DFT results

DD-r2SCANH gives hexagonal InGaO3 (space group P63/mmc) (-2.25% uniaxial strain along [11-20], other dimensions held) a theoretical E$_g$ of 4.6 eV. Experiment gives unstrained InGaO3 (β-Ga2O3 type, C2/m) a band gap of 3.3 eV (approximate).

r2SCAN+D3(BJ)-ATM gives MgCdZn2SeS3 (space group Cm) a formation energy of -1.1 eV atom⁻¹.